Calculated properties

When the (101) surface of TlBa4InTa2O12 in I41/a is calculated with r2SCAN (remark: may be polar), the surface energy is 1.24 J/m^2.
When the (0001) surface of CsSc2PaS4 in P-6m2 is calculated with r2SCAN, the surface energy is 0.36 J/m^2.